Relaxed structures from a DFT study of the etch step *Al + *NH2 + HBr(g) → *Al-Br + NH3(g) (HBr turning NH2 into NH3; once the site has reacted with 1 HBr) on AlN(10-10), with one F on each top Al and one H on each top N

They can include metastable forms, forms that only their symmetry keeps from distorting, and reference structures, such as a clean host or a free molecule. Many lattices were held, and may come from another functional. Learned potentials proposed many of the starting structures, and made any amorphous part.

A slab (48 Al, 1 Br, 12 F, 13 H and 48 N atoms), relaxed in r2SCAN+rVV10 with the first 60 atoms held:
122
Lattice="10.556 0 0 -4.6852 8.7729 0 0 0 27.5" pbc="T T F"
F 1.662 0.183 6
F 4.399 1.645 6
F 7.137 3.107 6
F -0.681 4.57 6
F 2.057 6.031 6
F 4.794 7.494 6
H 8.136 1.237 6.637
H 0.318 2.699 6.636
H 3.056 4.161 6.636
H 5.794 5.623 6.637
H -2.025 7.085 6.637
H 0.713 8.548 6.637
Al 1.38 0.71 7.552
N 8.307 0.917 7.597
Al 4.118 2.172 7.552
N 0.489 2.379 7.597
Al 6.856 3.635 7.552
N 3.227 3.841 7.597
Al -0.963 5.097 7.552
N 5.964 5.304 7.597
Al 1.775 6.559 7.552
N -1.854 6.766 7.597
Al 4.513 8.021 7.552
N 0.884 8.228 7.597
Al 6.636 0.751 8.45
N 3.015 0.944 8.467
Al -1.182 2.213 8.45
N 5.753 2.406 8.467
Al 1.556 3.675 8.45
N -2.065 3.868 8.467
Al 4.294 5.137 8.45
N 0.672 5.33 8.467
Al -3.524 6.599 8.45
N 3.41 6.792 8.467
Al -0.787 8.061 8.45
N -4.408 8.254 8.467
N 6.924 0.213 10.236
N -0.894 1.675 10.236
N 1.843 3.137 10.236
N 4.581 4.599 10.236
N -3.237 6.062 10.236
N -0.499 7.524 10.236
Al 0 0 10.25
Al 2.738 1.462 10.25
Al 5.476 2.924 10.25
Al -2.342 4.386 10.25
Al 0.395 5.848 10.25
Al 3.133 7.311 10.25
Al 5.278 0.001 11.14
Al 8.015 1.463 11.14
Al 0.197 2.925 11.14
Al 2.935 4.387 11.14
Al 5.673 5.849 11.14
Al -2.145 7.311 11.14
N 1.646 0.213 11.15
N 4.383 1.675 11.15
N 7.121 3.137 11.151
N -0.697 4.6 11.15
N 2.041 6.062 11.15
N 4.779 7.524 11.15
Al 1.372 0.727 12.944
N 8.288 0.926 12.921
Al 4.109 2.188 12.938
N 0.477 2.403 12.925
Al 6.827 3.662 12.923
N 3.226 3.869 12.917
Al -0.977 5.129 12.927
N 5.958 5.348 12.942
Al 1.764 6.599 12.932
N -1.87 6.797 12.938
Al 4.509 8.032 12.944
N 0.851 8.26 12.948
Al 6.646 0.728 13.839
Al 9.369 2.187 13.792
N 5.753 2.406 13.836
Al 1.573 3.677 13.791
N 8.484 3.853 13.779
Al 4.308 5.126 13.83
N 0.676 5.347 13.811
N 3.406 6.797 13.847
N 3.012 0.941 13.853
Al -3.487 6.577 13.884
Al -0.797 8.03 13.879
N -4.397 8.253 13.867
Al 8.18 4.33 15.545
Al 10.498 0.054 15.62
N 6.922 0.201 15.629
Al 2.744 1.539 15.607
N 9.606 1.691 15.581
Al 5.451 2.957 15.615
N 1.858 3.184 15.558
N 4.59 4.619 15.605
Al 0.421 5.868 15.595
Al 3.135 7.323 15.642
N -3.174 6.009 15.661
N -0.535 7.505 15.681
N -0.705 4.553 16.327
Al 0.199 2.935 16.403
N 4.396 1.659 16.46
N 7.115 3.098 16.453
Al 2.957 4.38 16.521
N 2.058 6.039 16.493
N 4.822 7.483 16.471
Al 0.588 8.758 16.543
N 1.473 0.586 16.596
Al 8.001 1.448 16.553
Al 5.729 5.824 16.557
Al -1.855 6.749 16.871
H -3.007 8.557 17.22
H -0.733 4.738 17.343
H 1.192 1.224 17.366
H 4.231 1.981 17.423
H 6.94 3.459 17.4
H 4.676 7.792 17.443
H 1.845 6.348 17.452
F 0.482 2.68 18.034
F 3.228 3.785 18.049
F -3.018 7.309 18.006
F 5.902 5.135 18.065
F -0.815 6.259 18.129
F 0.875 8.361 18.126
Br 8.407 0.952 18.743

A slab (48 Al, 2 Br, 12 F, 11 H and 47 N atoms), relaxed in r2SCAN+rVV10 with the first 60 atoms held:
120
Lattice="10.556 0 0 -4.6852 8.7729 0 0 0 27.5" pbc="T T F"
F 1.662 0.183 6
F 4.399 1.645 6
F 7.137 3.107 6
F -0.681 4.57 6
F 2.057 6.031 6
F 4.794 7.494 6
H 8.136 1.237 6.637
H 0.318 2.699 6.636
H 3.056 4.161 6.636
H 5.794 5.623 6.637
H -2.025 7.085 6.637
H 0.713 8.548 6.637
Al 1.38 0.71 7.552
N 8.307 0.917 7.597
Al 4.118 2.172 7.552
N 0.489 2.379 7.597
Al 6.856 3.635 7.552
N 3.227 3.841 7.597
Al -0.963 5.097 7.552
N 5.964 5.304 7.597
Al 1.775 6.559 7.552
N -1.854 6.766 7.597
Al 4.513 8.021 7.552
N 0.884 8.228 7.597
Al 6.636 0.751 8.45
N 3.015 0.944 8.467
Al -1.182 2.213 8.45
N 5.753 2.406 8.467
Al 1.556 3.675 8.45
N -2.065 3.868 8.467
Al 4.294 5.137 8.45
N 0.672 5.33 8.467
Al -3.524 6.599 8.45
N 3.41 6.792 8.467
Al -0.787 8.061 8.45
N -4.408 8.254 8.467
N 6.924 0.213 10.236
N -0.894 1.675 10.236
N 1.843 3.137 10.236
N 4.581 4.599 10.236
N -3.237 6.062 10.236
N -0.499 7.524 10.236
Al 0 0 10.25
Al 2.738 1.462 10.25
Al 5.476 2.924 10.25
Al -2.342 4.386 10.25
Al 0.395 5.848 10.25
Al 3.133 7.311 10.25
Al 5.278 0.001 11.14
Al 8.015 1.463 11.14
Al 0.197 2.925 11.14
Al 2.935 4.387 11.14
Al 5.673 5.849 11.14
Al -2.145 7.311 11.14
N 1.646 0.213 11.15
N 4.383 1.675 11.15
N 7.121 3.137 11.151
N -0.697 4.6 11.15
N 2.041 6.062 11.15
N 4.779 7.524 11.15
Al 1.364 0.74 12.942
N 8.298 0.945 12.929
Al 4.117 2.193 12.929
N 0.469 2.404 12.927
Al 6.834 3.66 12.931
N 3.212 3.855 12.92
Al -0.972 5.126 12.932
N 5.946 5.341 12.937
Al 1.767 6.588 12.93
N -1.869 6.802 12.934
Al 4.489 8.041 12.934
N 0.872 8.258 12.928
N 3.017 0.926 13.843
Al 9.377 2.204 13.839
N 5.753 2.406 13.837
Al 1.567 3.65 13.824
N 8.486 3.872 13.809
Al 4.29 5.105 13.843
N 0.683 5.329 13.821
Al -3.509 6.587 13.842
N 3.412 6.783 13.83
Al 6.655 0.725 13.85
Al -0.758 8.031 13.857
N -4.412 8.27 13.877
Al 10.353 0.043 15.588
N 6.98 0.183 15.596
Al 2.855 1.579 15.56
N 9.632 1.722 15.645
Al 5.451 2.977 15.615
N 1.831 3.088 15.58
Al 8.181 4.386 15.571
N 4.526 4.598 15.618
Al 0.44 5.886 15.592
N -3.235 6.066 15.616
Al 3.106 7.288 15.617
N -0.456 7.539 15.628
N 7.104 3.176 16.45
N -0.729 4.656 16.408
N 4.448 1.64 16.478
Al 5.663 5.795 16.516
N 2.068 6.009 16.508
N 4.767 7.476 16.485
Al -1.901 6.923 16.605
Al 5.436 0.034 16.726
Al 7.93 1.491 16.69
Al 0.194 2.995 16.654
Al 2.836 4.289 16.717
Br 1.639 0.26 17.288
H 4.284 2.057 17.406
H 6.921 3.518 17.403
H -0.853 4.9 17.401
H 1.785 6.356 17.435
H 4.634 7.721 17.471
F 6.726 0.945 17.911
F 1.259 3.697 17.893
F 3.729 3.793 18.059
F 6.002 5.439 18.103
F 0.475 7.814 18.069
F -1.865 6.408 18.182
Br 9.431 1.991 18.631

A slab (48 Al, 2 Br, 12 F, 11 H and 47 N atoms), relaxed in r2SCAN+rVV10 with the first 60 atoms held:
120
Lattice="10.556 0 0 -4.6852 8.7729 0 0 0 27.5" pbc="T T F"
F 1.662 0.183 6
F 4.399 1.645 6
F 7.137 3.107 6
F -0.681 4.57 6
F 2.057 6.031 6
F 4.794 7.494 6
H 8.136 1.237 6.637
H 0.318 2.699 6.636
H 3.056 4.161 6.636
H 5.794 5.623 6.637
H -2.025 7.085 6.637
H 0.713 8.548 6.637
Al 1.38 0.71 7.552
N 8.307 0.917 7.597
Al 4.118 2.172 7.552
N 0.489 2.379 7.597
Al 6.856 3.635 7.552
N 3.226 3.841 7.597
Al -0.962 5.097 7.552
N 5.964 5.304 7.597
Al 1.775 6.559 7.552
N -1.854 6.766 7.597
Al 4.513 8.021 7.552
N 0.884 8.228 7.597
Al 6.636 0.751 8.45
Al -1.182 2.213 8.45
Al 1.556 3.675 8.45
Al 4.294 5.137 8.45
Al -3.524 6.599 8.45
Al -0.787 8.061 8.45
N 3.015 0.944 8.467
N 5.753 2.406 8.467
N -2.066 3.868 8.467
N 0.672 5.33 8.467
N 3.41 6.792 8.467
N -4.408 8.254 8.467
Al 0 0 10.25
N 6.924 0.213 10.236
Al 2.738 1.462 10.25
N -0.894 1.675 10.236
Al 5.476 2.924 10.25
N 1.843 3.137 10.236
Al -2.342 4.386 10.25
N 4.581 4.6 10.236
Al 0.395 5.848 10.25
N -3.237 6.062 10.236
Al 3.133 7.311 10.25
N -0.5 7.524 10.236
Al 5.278 0.001 11.14
Al 8.015 1.463 11.14
Al 0.197 2.925 11.14
Al 2.935 4.387 11.14
Al 5.673 5.849 11.14
Al -2.146 7.312 11.14
N 1.646 0.213 11.15
N 4.383 1.675 11.15
N 7.121 3.137 11.151
N -0.697 4.6 11.15
N 2.041 6.062 11.15
N 4.778 7.524 11.15
Al 1.361 0.737 12.945
N 8.292 0.937 12.927
Al 4.12 2.186 12.936
N 0.47 2.406 12.924
Al 6.842 3.658 12.93
N 3.214 3.854 12.921
Al -0.977 5.133 12.932
N 5.956 5.34 12.927
Al 1.761 6.592 12.927
N -1.866 6.81 12.94
Al 4.495 8.04 12.932
N 0.862 8.259 12.938
Al 9.369 2.202 13.824
N 5.765 2.395 13.832
Al 1.559 3.663 13.808
N -2.067 3.874 13.807
Al 4.307 5.109 13.813
N 0.676 5.34 13.825
Al -3.507 6.589 13.845
N 3.412 6.778 13.817
Al 6.657 0.714 13.863
N 3.006 0.935 13.861
Al -0.766 8.036 13.883
N -4.412 8.27 13.877
Al 10.337 0.041 15.601
N 6.946 0.165 15.622
Al 2.814 1.583 15.58
N 9.623 1.724 15.609
Al 5.507 2.943 15.612
N 1.829 3.135 15.591
Al 8.2 4.376 15.583
N 4.589 4.573 15.576
Al 0.439 5.899 15.605
N -3.225 6.048 15.603
Al 3.112 7.296 15.601
N -0.468 7.545 15.676
N -0.697 4.65 16.413
N 4.777 7.431 16.443
N 4.408 1.682 16.463
Al 0.168 2.958 16.496
N 7.159 3.143 16.476
Al 2.973 4.341 16.519
Al 5.69 5.792 16.508
N 2.093 5.988 16.459
Al -1.928 6.91 16.663
Al 5.39 0.07 16.765
Al 7.911 1.403 16.76
Br 1.614 0.253 17.293
H 4.245 2.074 17.401
H 6.925 3.503 17.411
H -0.817 4.819 17.421
H 1.892 6.279 17.426
H 4.613 7.767 17.402
F 6.49 1.085 17.889
F 8.946 0.83 17.98
F 0.426 2.797 18.126
F 3.238 3.758 18.053
F 5.779 5.234 18.069
F -2.24 6.184 18.133
Br 0.271 7.614 18.742

A slab (48 Al, 2 Br, 12 F, 11 H and 47 N atoms), relaxed in r2SCAN+rVV10 with the first 60 atoms held:
120
Lattice="10.556 0 0 -4.6852 8.7729 0 0 0 27.5" pbc="T T F"
F 1.662 0.183 6
F 4.399 1.645 6
F 7.137 3.107 6
F -0.681 4.57 6
F 2.057 6.031 6
F 4.794 7.494 6
H 8.136 1.237 6.637
H 0.318 2.699 6.636
H 3.056 4.161 6.636
H 5.794 5.623 6.637
H -2.025 7.085 6.637
H 0.713 8.548 6.637
Al 1.38 0.71 7.552
N 8.307 0.917 7.597
Al 4.118 2.172 7.552
N 0.489 2.379 7.597
Al 6.856 3.635 7.552
N 3.227 3.841 7.597
Al -0.963 5.097 7.552
N 5.964 5.304 7.597
Al 1.775 6.559 7.552
N -1.854 6.766 7.597
Al 4.513 8.021 7.552
N 0.884 8.228 7.597
Al 6.636 0.751 8.45
N 3.015 0.944 8.467
Al -1.182 2.213 8.45
N 5.753 2.406 8.467
Al 1.556 3.675 8.45
N -2.065 3.868 8.467
Al 4.294 5.137 8.45
N 0.672 5.33 8.467
Al -3.524 6.599 8.45
N 3.41 6.792 8.467
Al -0.787 8.061 8.45
N -4.408 8.254 8.467
N 6.924 0.213 10.236
N -0.894 1.675 10.236
N 1.843 3.137 10.236
N 4.581 4.599 10.236
N -3.237 6.062 10.236
N -0.499 7.524 10.236
Al 0 0 10.25
Al 2.738 1.462 10.25
Al 5.476 2.924 10.25
Al -2.342 4.386 10.25
Al 0.395 5.848 10.25
Al 3.133 7.311 10.25
Al 5.278 0.001 11.14
Al 8.015 1.463 11.14
Al 0.197 2.925 11.14
Al 2.935 4.387 11.14
Al 5.673 5.849 11.14
Al -2.145 7.311 11.14
N 1.646 0.213 11.15
N 4.383 1.675 11.15
N 7.121 3.137 11.151
N -0.697 4.6 11.15
N 2.041 6.062 11.15
N 4.779 7.524 11.15
Al 1.37 0.741 12.945
N 8.305 0.935 12.921
Al 4.113 2.198 12.933
N 0.478 2.41 12.924
Al 6.836 3.665 12.928
N 3.219 3.865 12.927
Al -0.984 5.128 12.932
N 5.951 5.34 12.938
Al 1.764 6.584 12.93
N -1.882 6.8 12.939
Al 4.501 8.028 12.936
N 0.859 8.255 12.927
Al 6.654 0.724 13.813
Al -1.173 2.204 13.808
N 5.764 2.396 13.817
Al 1.57 3.673 13.824
N 8.481 3.87 13.825
N 0.669 5.334 13.808
N 3.412 6.776 13.832
Al -0.787 8.041 13.845
N 3.005 0.956 13.877
Al 4.314 5.1 13.863
Al 7.043 6.568 13.883
N -4.395 8.257 13.861
Al 10.415 0.004 15.58
N 6.942 0.192 15.577
N -0.883 1.687 15.591
Al 2.828 1.666 15.602
Al 5.501 2.934 15.601
N 1.826 3.197 15.609
Al 8.149 4.378 15.604
N 4.611 4.554 15.621
Al 0.414 5.855 15.584
Al 3.102 7.296 15.612
N -0.494 7.506 15.603
N 7.286 6.047 15.675
N 4.464 1.625 16.443
N -0.738 4.63 16.413
Al 8.034 1.406 16.52
Al 0.187 2.968 16.495
N 7.155 3.053 16.46
N 2.018 6.034 16.477
N 4.76 7.508 16.463
Al 0.631 8.726 16.509
Al -1.93 6.903 16.667
Al 3.046 4.441 16.76
Al 5.556 5.796 16.762
Br 1.633 0.263 17.292
H 4.275 1.949 17.401
H 7.025 3.381 17.427
H -0.811 4.819 17.422
H 1.848 6.429 17.413
H 4.527 7.86 17.402
F 4.105 5.445 17.889
F 2.947 3.263 17.981
F 8.375 0.861 18.053
F 0.176 2.668 18.126
F -1.14 6.768 18.132
F 1.051 8.348 18.07
Br 6.829 5.487 18.737

A slab (48 Al, 2 Br, 12 F, 11 H and 47 N atoms), relaxed in r2SCAN+rVV10 with the first 60 atoms held:
120
Lattice="10.556 0 0 -4.6852 8.7729 0 0 0 27.5" pbc="T T F"
F 1.662 0.183 6
F 4.399 1.645 6
F 7.137 3.107 6
F -0.681 4.57 6
F 2.057 6.031 6
F 4.794 7.494 6
H 8.136 1.237 6.637
H 0.318 2.699 6.636
H 3.056 4.161 6.636
H 5.794 5.623 6.637
H -2.025 7.085 6.637
H 0.713 8.548 6.637
Al 1.38 0.71 7.552
N 8.307 0.917 7.597
Al 4.118 2.172 7.552
N 0.489 2.379 7.597
Al 6.856 3.635 7.552
N 3.227 3.841 7.597
Al -0.963 5.097 7.552
N 5.964 5.304 7.597
Al 1.775 6.559 7.552
N -1.854 6.766 7.597
Al 4.513 8.021 7.552
N 0.884 8.228 7.597
Al 6.636 0.751 8.45
N 3.015 0.944 8.467
Al -1.182 2.213 8.45
N 5.753 2.406 8.467
Al 1.556 3.675 8.45
N -2.065 3.868 8.467
Al 4.294 5.137 8.45
N 0.672 5.33 8.467
Al -3.524 6.599 8.45
N 3.41 6.792 8.467
Al -0.787 8.061 8.45
N -4.408 8.254 8.467
N 6.924 0.213 10.236
N -0.894 1.675 10.236
N 1.843 3.137 10.236
N 4.581 4.599 10.236
N -3.237 6.062 10.236
N -0.499 7.524 10.236
Al 0 0 10.25
Al 2.738 1.462 10.25
Al 5.476 2.924 10.25
Al -2.342 4.386 10.25
Al 0.395 5.848 10.25
Al 3.133 7.311 10.25
Al 5.278 0.001 11.14
Al 8.015 1.463 11.14
Al 0.197 2.925 11.14
Al 2.935 4.387 11.14
Al 5.673 5.849 11.14
Al -2.145 7.311 11.14
N 1.646 0.213 11.15
N 4.383 1.675 11.15
N 7.121 3.137 11.151
N -0.697 4.6 11.15
N 2.041 6.062 11.15
N 4.779 7.524 11.15
Al 1.364 0.74 12.94
N 8.304 0.946 12.931
Al 4.117 2.202 12.93
N 0.47 2.402 12.929
Al 6.834 3.662 12.932
N 3.211 3.861 12.923
Al -0.976 5.114 12.936
N 5.945 5.341 12.934
Al 1.771 6.589 12.928
N -1.874 6.79 12.93
Al 4.494 8.04 12.936
N 0.867 8.259 12.924
Al 6.651 0.743 13.83
N 3.016 0.928 13.843
N 5.751 2.417 13.839
Al 1.566 3.65 13.828
N 8.484 3.857 13.823
N 0.684 5.326 13.809
Al -3.51 6.573 13.845
N 3.409 6.795 13.833
Al -0.773 8.027 13.827
Al -1.168 2.195 13.857
Al 4.291 5.112 13.851
N -4.4 8.264 13.874
Al 10.389 0.035 15.593
N 6.93 0.222 15.581
Al 2.835 1.6 15.554
Al 5.463 2.97 15.636
N 1.828 3.109 15.592
Al 8.175 4.335 15.598
N 4.546 4.597 15.618
Al 0.457 5.864 15.576
N 7.317 6.025 15.614
Al 3.109 7.336 15.621
N -0.481 7.502 15.595
N -0.89 1.715 15.67
N 4.44 1.627 16.448
N -0.735 4.686 16.404
N 7.119 3.093 16.516
Al 5.657 5.801 16.524
N 2.076 6.056 16.487
N 4.782 7.475 16.463
Al 0.634 8.739 16.516
Al -1.907 6.865 16.593
Al 8.031 1.431 16.677
Al 0.225 3.044 16.727
Al 2.855 4.322 16.737
Br 1.65 0.243 17.28
H 4.281 1.98 17.402
H -0.845 4.904 17.405
H 1.819 6.4 17.423
H 4.574 7.772 17.425
H 6.957 3.481 17.455
F 1.392 3.902 17.853
F 7.82 0.382 17.99
F 3.83 3.786 18.019
F 6.086 5.44 18.089
F 0.628 8.141 18.068
F -1.733 6.487 18.195
Br -0.889 2.42 18.746

A slab (48 Al, 2 Br, 12 F, 11 H and 47 N atoms), relaxed in r2SCAN+rVV10 with the first 60 atoms held:
120
Lattice="10.556 0 0 -4.6852 8.7729 0 0 0 27.5" pbc="T T F"
F 1.662 0.183 6
F 4.399 1.645 6
F 7.137 3.107 6
F -0.681 4.57 6
F 2.057 6.031 6
F 4.794 7.494 6
H 8.136 1.237 6.637
H 0.318 2.699 6.636
H 3.056 4.161 6.636
H 5.794 5.623 6.637
H -2.025 7.085 6.637
H 0.713 8.548 6.637
Al 1.38 0.71 7.552
N 8.307 0.917 7.597
Al 4.118 2.172 7.552
N 0.489 2.379 7.597
Al 6.856 3.635 7.552
N 3.227 3.841 7.597
Al -0.963 5.097 7.552
N 5.964 5.304 7.597
Al 1.775 6.559 7.552
N -1.854 6.766 7.597
Al 4.513 8.021 7.552
N 0.884 8.228 7.597
Al 6.636 0.751 8.45
N 3.015 0.944 8.467
Al -1.182 2.213 8.45
N 5.753 2.406 8.467
Al 1.556 3.675 8.45
N -2.065 3.868 8.467
Al 4.294 5.137 8.45
N 0.672 5.33 8.467
Al -3.524 6.599 8.45
N 3.41 6.792 8.467
Al -0.787 8.061 8.45
N -4.408 8.254 8.467
N 6.924 0.213 10.236
N -0.894 1.675 10.236
N 1.843 3.137 10.236
N 4.581 4.599 10.236
N -3.237 6.062 10.236
N -0.499 7.524 10.236
Al 0 0 10.25
Al 2.738 1.462 10.25
Al 5.476 2.924 10.25
Al -2.342 4.386 10.25
Al 0.395 5.848 10.25
Al 3.133 7.311 10.25
Al 5.278 0.001 11.14
Al 8.015 1.463 11.14
Al 0.197 2.925 11.14
Al 2.935 4.387 11.14
Al 5.673 5.849 11.14
Al -2.145 7.311 11.14
N 1.646 0.213 11.15
N 4.383 1.675 11.15
N 7.121 3.137 11.151
N -0.697 4.6 11.15
N 2.041 6.062 11.15
N 4.779 7.524 11.15
Al 1.356 0.739 12.941
N 8.296 0.939 12.935
Al 4.121 2.19 12.931
N 0.462 2.405 12.932
Al 6.842 3.656 12.932
N 3.217 3.857 12.919
Al -0.977 5.127 12.933
N 5.957 5.34 12.93
Al 1.762 6.593 12.927
N -1.871 6.803 12.931
Al 4.493 8.04 12.936
N 0.868 8.263 12.933
N 3.003 0.937 13.84
N 5.764 2.396 13.832
Al 1.561 3.666 13.801
N -2.067 3.868 13.817
Al 4.306 5.111 13.818
N 0.678 5.338 13.815
Al -3.505 6.588 13.847
N 3.41 6.78 13.823
Al 6.66 0.716 13.87
Al 9.368 2.195 13.853
Al -0.769 8.039 13.853
N -4.412 8.271 13.883
Al 10.341 0.034 15.609
N 6.957 0.172 15.631
Al 2.811 1.586 15.557
Al 5.492 2.94 15.612
N 1.836 3.142 15.577
Al 8.197 4.367 15.591
N 4.588 4.581 15.584
Al 0.435 5.9 15.591
N -3.221 6.046 15.613
Al 3.106 7.296 15.611
N -0.475 7.541 15.615
N 9.618 1.716 15.668
N 4.396 1.666 16.441
N -0.702 4.65 16.409
N 4.774 7.427 16.448
Al 0.19 2.976 16.515
N 7.137 3.149 16.486
Al 2.964 4.346 16.532
Al 5.693 5.793 16.508
N 2.078 5.992 16.471
Al -1.911 6.933 16.609
Al 5.373 0.036 16.736
Al 7.864 1.416 16.815
Br 1.635 0.256 17.272
H 4.244 2.053 17.382
H 6.904 3.525 17.417
H -0.811 4.853 17.413
H 1.849 6.312 17.422
H 4.624 7.738 17.421
F 6.386 1.066 17.886
F 0.461 7.711 18.015
F 0.667 2.965 18.106
F 3.358 3.8 18.051
F 5.937 5.304 18.075
F -1.921 6.371 18.17
Br 9.062 0.923 18.783
